PBEsol on HSE06 geometries gives the model's 20 N atoms bonded to three Si in the amorphous Si4O5N2 in a stack of Si4O5N2 on Si(001) (remark: atoms' shifts narrowly missed their lab check; one small model of the interface) a mean N 1s chemical shift (initial state) from the average binding energy in the bulk-like region of the amorphous Si<sub>4</sub>O<sub>5</sub>N<sub>2</sub> of 0.10 eV, a lowest initial-state N 1s BE shift with respect to the average line position inside the a-Si<sub>4</sub>O<sub>5</sub>N<sub>2</sub> of -0.57 eV and a maximum initial-state N 1s XPS chemical shift, measured from the mean peak position inside the amorphous Si<sub>4</sub>O<sub>5</sub>N<sub>2</sub> of 0.76 eV. PBEsol on HSE06 geometries gives the model's 3 N atoms bonded to two Ga, one Al and one H in the Al0.25Ga0.75N in a stack of Si<sub>3</sub>N<sub>4</sub>/Al<sub>0.25</sub>Ga<sub>0.75</sub>N (polar faces) (remark: atoms' shifts narrowly missed their lab check; one small model of the interface) an average initial-state N 1s core-level shift relative to the mean binding energy inside the Al<sub>0.25</sub>Ga<sub>0.75</sub>N of 0.35 eV, a min. initial-state N 1s CLS (vs. Al<sub>0.25</sub>Ga<sub>0.75</sub>N interior average) of 0.28 eV and a maximum initial-state chemical shift of the N 1s binding energy from its average inside the Al<sub>0.25</sub>Ga<sub>0.75</sub>N of 0.46 eV.